With a mean-field microkinetic model on r²SCAN+rVV10//rev-vdW-DF2 (worse than guessing on published processes), we obtain for thermal ALD of TiSi2 on Si-terminated C54-TiSi2(111) from Ti(C6H6)2, then Si2H6 (doses: 10 Pa for 2 s then 100 Pa for 10 s, with 5 s purges) (remark: this model missed its lab check; the model has no sink for the precursor's carbon, so any that stays limits growth; saturation is unsure, as dense layers rebuild the surface; no growth of TiSi2, with solid SiC favoured; that may be false, as this functional puts deposition too far uphill; the lack of growth may be false, as a ligand can't leave in the model) a net Si atom uptake per ALD cycle at 100 °C of 0.00 atoms/nm² and a net Ti atom uptake per ALD cycle at 100 °C of 0.00 atoms/nm².

With a mean-field microkinetic model on r²SCAN+rVV10//rev-vdW-DF2 (worse than guessing on published processes), we obtain for thermally activated (plasma-free) ALD of TaSi2 on TaSi2(10-12) with Si termination, half-cycles in the order TaBr5, SiH4 (doses: 10 Pa for 2 s then 100 Pa for 10 s, with 5 s purges) (remark: this model missed its lab check; some by-products' volatility is assumed; saturation is unsure, as dense layers rebuild the surface; self-limited growth; the amount may depend on the film's assumed reach) a net Si atom uptake per ALD cycle at 400 °C of 1.2 atoms/nm² and a net Ta atom uptake per ALD cycle at 400 °C of 0.59 atoms/nm².